Calculations on GeH4 adsorbed on amorphous InGaZnO4 with 6.9 OH per nm² (coverage 0.86 per nm², intact) with r²SCAN+rVV10 (remark: one small patch, and a learned potential made the glass; the surface is metastable, as it has a lower form) yield a surface distortion energy of 0.01 eV, an E_def(adsorbate) of 0.01 eV, an interaction energy of the deformed adsorbate and surface of -0.39 eV, an adsorption energy contribution from nonlocal vdW correlation of -0.20 eV, a change in vibrational zero-point energy (ZPE) due to adsorption of 0.03 eV and an ω_max of the adsorbate (harmonic) of 2215 cm^-1.
With optB88-vdW//rev-vdW-DF2, we obtain for formation of cyclo[CCCHCHCH]* and H* from cyclo[CCHCHCHCH]* on the Rh(211) facet (remark: the same calculation in rev-vdW-DF2 missed its lab check) a forward activation barrier from the adsorbed reactant of 0.90 eV.
Calculations on the gas-phase reaction CH3N(CH3)CH2CHNCH3 → CH3N(CH3)CH2CHN + CH3 with a collision-limit estimate on ωB97M-V//PBE0-D3(BJ) with Lindemann falloff (remark: not checked against measurements) yield an upper bound on the rate constant as log10(k/s⁻¹), 300 °C, 100 Pa N2 of -9.7.
Calculations on an O atom (in C2F3O2; bonded to C; accepting an H bond from O) of the adsorbed product of the step OH* + CF3COOH → O2CCF3* + H2O on hydroxylated alpha-phase Al2O3 (0001) with 15.3 × 10¹⁴ bridging OH groups per cm² (coverage 0.73 per nm²) with r²SCAN ΔSCF on r²SCAN+rVV10 geometries (remark: not checked against measurements; the product may have lower forms; less sure, as electrons probably drifted into a level that the hole pulls down) yield an O 1s core-level shift (CLS) from the line of O bound to C in gas-phase CF3COOH of -3.11 eV and a final-state contribution to the O 1s core-level shift relative to O bonded to C in gas-phase CF3COOH of -1.47 eV.
Calculations on the reaction Hf(OtBu)4 → C16H35HfO4* + H* (by C-H scission; Hf(OtBu)4 = tetrakis(tert-butoxo)hafnium) at a full inhibitor layer of pyridine (bound by pyridine → pyridine*; 2.5 per nm²), less one molecule per cell, on bare Ru(0001) (1.57 nm² cell, gas at 10 Pa) with transition-state theory on r²SCAN+rVV10 (remark: not checked against measurements; assumes that the H is carried off; with estimated vibrations) yield a log10 of the net turnover frequency in s⁻¹ at 150 °C, neglecting competing reactions of 2.7, a log10 of the net turnover frequency in s⁻¹ at 250 °C, neglecting competing reactions of 1.1 and a log10 of the net turnover frequency in s⁻¹ at 350 °C, neglecting competing reactions of 0.0.
Calculations on one CH4 molecule in a-SiO2 with OH:Si = 1:6 (Si36O75H6 cell) (at one cell's lowest site, centred 3.14 Å from the nearest atom of the undisturbed glass, closest contact H to O 2.69 Å, at rest) with r²SCAN+rVV10 (remark: the glass is a bond-switching model) yield a maximum guest harmonic frequency in the frozen-host approximation of 3140 cm^-1, a 2nd highest harmonic normal-mode frequency of the gas species with the glass network fixed of 3130 cm^-1, a harmonic wavenumber ν̃ of the 3rd highest guest mode in a rigid glass matrix of 3120 cm^-1, a 4th highest harmonic frequency of the guest (host atoms fixed) of 3010 cm^-1, a 5th highest harmonic frequency of the guest (host atoms fixed) of 1540 cm^-1 and a 6th highest harmonic frequency of the guest (host atoms fixed) of 1540 cm^-1.
Calculations on one vanadium atom on an unsupported 1H-MoS2 monolayer with a pair of sulfur vacancies stacked directly above one another in the two faces with rev-vdW-DF2 on r²SCAN+rVV10 geometries (remark: not checked against measurements) yield a penetration barrier through the sheet from the landing site of 2.33 eV.
Calculations on Sc on Zr's site in ZrSiO4 [I41/amd] with r²SCAN yield a Bader charge on Sc for defect charge state q = +1 of 2.18 e and a Bader charge on Sc for defect charge state q = -1 of 2.20 e.